DFT results

r2SCAN meta-GGA run on LiSmC₂O₆ [R3̄] finished: enthalpy of formation = -2.26 eV atom⁻¹
r²SCAN+rVV10 run on Ag₂TmAsS₄ [Cm] finished: enthalpy of formation = -0.82 eV atom⁻¹
optB86b-vdW run on rhombohedral Sb [R3̄m] finished: enthalpy of formation = 0.00 eV atom⁻¹; vs observed: Sb (amorphous, IV explosive): formation enthalpy 0.11 eV/atom (298 K)
HSE06 hybrid DFT run on Th2COF2 [R3m] finished: enthalpy of formation = -2.97 eV atom⁻¹
DFT (PBE) run on YCu4Zn [P-6m2] finished: enthalpy of formation = -0.22 eV atom⁻¹
B3LYP run on Ru₂TcB₅ [P6̄m2] finished: enthalpy of formation = -0.38 eV atom⁻¹
r2SCAN meta-GGA run on NiCaN [P6̄m2] finished: enthalpy of formation = -0.60 eV atom⁻¹
r²SCAN+rVV10 run on Tl₂LaSrAs₃ [P2₁/m] finished: enthalpy of formation = -0.87 eV atom⁻¹
r2SCAN meta-GGA run on TaTi₂Sb [Fm3̄m] finished: enthalpy of formation = -0.23 eV atom⁻¹
r2SCAN meta-GGA run on NaPd3H [Pm-3m] finished: enthalpy of formation = -0.13 eV atom⁻¹
DFT (PBEsol) run on Ti₂CP [P6₃/mmc] finished: enthalpy of formation = -1.10 eV atom⁻¹
DFT (PBEsol) run on In₂Se₂S [Cc] finished: enthalpy of formation = -0.50 eV atom⁻¹
r²SCAN+rVV10 run on Be₂CaCl₆ [C2/c] finished: enthalpy of formation = -2.03 eV atom⁻¹
r²SCAN+rVV10 run on TiSrCl₆ [R3] finished: enthalpy of formation = -2.24 eV atom⁻¹
r²SCAN+rVV10 run on SnHgS₃ [C222₁] finished: enthalpy of formation = -0.33 eV atom⁻¹
r2SCAN meta-GGA run on MgOsB [P6222], no spin finished: enthalpy of formation = 0.26 eV atom⁻¹